Simulation summary

Ag2CuPTe4 [I-4] was studied in r²SCAN0, where its theoretical maximum gap around the Fermi energy equals 1.533 eV and its theoretical energy of the lowest unoccupied state relative to the highest occupied state equals 1.533 eV.